[LDA+SOC] CdI2-type Te2V, biaxial ε∥ = -3%, (0001) plane: density of electronic states g(E) within roughly 0.2 eV on either side of the Fermi level = 0.900 states/eV per atom, largest local magnetic moment (spin contribution) = 0.342 μ_B, magnitude of the largest atomic orbital magnetic moment = 0.001 μ_B
[rSCAN] Cd2SSnTe2 (P-3m1): density of electronic states g(E) within roughly 0.2 eV on either side of the Fermi level = 0.144 states/eV per atom
[SCAN+rVV10] Ba2CuO3 (Immm), +2.4% uniaxial strain along [010]: density of electronic states g(E) within roughly 0.2 eV on either side of the Fermi level = 0.116 states/eV per atom
[HSE06] NiTa2Se6 (C2/m), at 2 GPa: density of electronic states g(E) within roughly 0.2 eV on either side of the Fermi level = 0.137 states/eV per atom
[PBEsol] InLa2Ni4Si3 (P-4m2), -1.5% [100] uniaxial strain: density of electronic states g(E) within roughly 0.2 eV on either side of the Fermi level = 0.708 states/eV per atom, ΔE vs. the undeformed cell = 1.643 meV per atom, longitudinal stress in uniaxial tension (+) or compression (−) = -1.873 GPa
[r2SCAN+rVV10] EuGe2P2 (R-3m): density of electronic states g(E) within roughly 0.2 eV on either side of the Fermi level = 0.543 states/eV per atom, electron spin polarization in an energy window around EF = 94.52 %, largest local magnetic moment (spin contribution) = 6.512 μ_B
[rSCAN] Hg2SeTe (Pmmn): density of electronic states g(E) within roughly 0.2 eV on either side of the Fermi level = 0.519 states/eV per atom
[r2SCAN] Ge2NpRh2 (I4/mmm), biaxial ε∥ = +0.5%, (110) plane: density of electronic states g(E) within roughly 0.2 eV on either side of the Fermi level = 0.561 states/eV per atom, electron spin polarization in an energy window around EF = 24.45 %, largest local magnetic moment (spin contribution) = 3.907 μ_B
[LDA] Au2MgZn (P4/mmm): density of electronic states g(E) within roughly 0.2 eV on either side of the Fermi level = 0.249 states/eV per atom, average Fermi velocity = 12.58 10⁵ m/s
[r2SCAN] Cd3Ga3Ge2Pt (P-62m), under 9 GPa (remark: doubtful): density of electronic states g(E) within roughly 0.2 eV on either side of the Fermi level = 0.329 states/eV per atom
[r2SCAN] Ti4W5 (P-3m1): density of electronic states g(E) within roughly 0.2 eV on either side of the Fermi level = 1.176 states/eV per atom
[r2SCAN] WMo2Ru2 (I4mm): density of electronic states g(E) within roughly 0.2 eV on either side of the Fermi level = 0.888 states/eV per atom
[SCAN] GaNiRhZn (F-43m), biaxial ε∥ = +3.6%, (110) plane: density of electronic states g(E) within roughly 0.2 eV on either side of the Fermi level = 0.410 states/eV per atom, average Fermi velocity = 5.240 10⁵ m/s, ΔE vs. the undeformed cell = 22.92 meV per atom, average in-plane stress (tensile positive) = 7.997 GPa
[GFN1-xTB (tight binding)] C5MoSi4 (R3m), biaxial ε∥ = -1%, (0001) plane: density of electronic states g(E) within roughly 0.2 eV on either side of the Fermi level = 0.161 states/eV per atom
[PBEsol] As4CaCu5 (P-3m1): density of electronic states g(E) within roughly 0.2 eV on either side of the Fermi level = 0.404 states/eV per atom
[r2SCAN] UV2 (Fd-3m), +3% uniaxial strain along [001]: density of electronic states g(E) within roughly 0.2 eV on either side of the Fermi level = 1.845 states/eV per atom, ΔE vs. the undeformed cell = 7.229 meV per atom, longitudinal stress in uniaxial tension (+) or compression (−) = 4.791 GPa
[rVV10+U] Rb2UBr6 (Fm-3m) (remark: doubtful): density of electronic states g(E) within roughly 0.2 eV on either side of the Fermi level = 0.917 states/eV per atom, electron spin polarization in an energy window around EF = 100 %
[r2SCAN] GaIn4Ti5 (P4/mmm): density of electronic states g(E) within roughly 0.2 eV on either side of the Fermi level = 0.721 states/eV per atom
[rev-vdW-DF2] PtSe6SnZr (P3m1): density of electronic states g(E) within roughly 0.2 eV on either side of the Fermi level = 0.146 states/eV per atom
[PBEsol+SOC] ScIrCo2 (P4/mmm): density of electronic states g(E) within roughly 0.2 eV on either side of the Fermi level = 1.442 states/eV per atom
[PBEsol] HfN3NbTa (P3m1): density of electronic states g(E) within roughly 0.2 eV on either side of the Fermi level = 0.404 states/eV per atom
[PBEsol] Zr2TiGe6 (C222): density of electronic states g(E) within roughly 0.2 eV on either side of the Fermi level = 0.441 states/eV per atom, Hill shear modulus = 91.69 GPa, aggregate Young's modulus Y (VRH) = 220.9 GPa, Poisson's ratio (Voigt–Reuss–Hill average) = 0.205, vL (polycrystal) = 5.841 km s⁻¹, transverse elastic wave velocity in the polycrystal = 3.559 km s⁻¹
[PBEsol] PtCoAl (P-62m): density of electronic states g(E) within roughly 0.2 eV on either side of the Fermi level = 0.675 states/eV per atom, electron spin polarization in an energy window around EF = -42.83 %, Hill shear modulus = 44.18 GPa, aggregate Young's modulus Y (VRH) = 123.0 GPa, largest local magnetic moment (spin contribution) = 1.127 μ_B, ΔE relative to C2/m = 188.2 meV per atom
[LDA (VWN)] NiAs-type NbS, atoms initially in the NiAs-type arrangement: density of electronic states g(E) within roughly 0.2 eV on either side of the Fermi level = 0.685 states/eV per atom, average Fermi velocity = 5.074 10⁵ m/s
[LDA] Ga2TaZn (P4/mmm): density of electronic states g(E) within roughly 0.2 eV on either side of the Fermi level = 0.507 states/eV per atom
[LDA] A15 V3Au (Pm-3n), +2% uniaxial strain along [110], other dimensions held: density of electronic states g(E) within roughly 0.2 eV on either side of the Fermi level = 1.826 states/eV per atom
[optPBE-vdW] AlTmZn (P63/mmc): density of electronic states g(E) within roughly 0.2 eV on either side of the Fermi level = 2.854 states/eV per atom, electron spin polarization in an energy window around EF = -82.41 %, largest local magnetic moment (spin contribution) = 1.330 μ_B
[vdW-DF-cx] Zr6IrSb2 (P-62m): density of electronic states g(E) within roughly 0.2 eV on either side of the Fermi level = 0.802 states/eV per atom
[PBEsol] N4V3Zr (Cmmm): density of electronic states g(E) within roughly 0.2 eV on either side of the Fermi level = 0.691 states/eV per atom, electron spin polarization in an energy window around EF = 16.55 %, largest local magnetic moment (spin contribution) = 0.422 μ_B
[SCAN] TaTi3P4 (C2): density of electronic states g(E) within roughly 0.2 eV on either side of the Fermi level = 0.874 states/eV per atom
[LDA] Fe3Ni2PdPt2 (Pmmm): density of electronic states g(E) within roughly 0.2 eV on either side of the Fermi level = 0.735 states/eV per atom, electron spin polarization in an energy window around EF = -36.99 %, largest local magnetic moment (spin contribution) = 2.902 μ_B
[r2SCAN+SOC] SiTa8 (I4/mmm): density of electronic states g(E) within roughly 0.2 eV on either side of the Fermi level = 0.827 states/eV per atom